Task: estimate the PBEsol on HSE06 geometries result for a scandium–hafnium defect pair (Sc(Al)–Hf(Al)) in AlN (net charge -1, S = 1 spin state, roughly Cs-symmetric).
Answer: total aluminum spin population 0.38 electrons, total hafnium spin population 0.61 electrons, total nitrogen spin population 0.49 electrons and total scandium spin population 0.53 electrons

Q: What does r2SCAN on HSE06 geometries give for Li on Al's site in α-Al2O3 (space group R-3c) (charge -1, spin 1/2, about C1 symmetry)?
A: The total aluminum spin population is -0.02 electrons, the total lithium spin population is 0.00 electrons and the total oxygen spin population is 1.02 electrons.